{"formula": "HfPd3", "case": "(0001) slab, around 12 Å in thickness", "xc": "HSE06", "computed Eg [eV]": 0.0}
{"formula": "Al2O3", "sg": "Pbcn", "case": "P substituting for O (site 1 of 2), 1 in 24", "xc": "r²SCAN", "net μ_spin per cell [μ_B]": 1, "highest spin magnetic moment among all atomic sites [μ_B]": 0.372}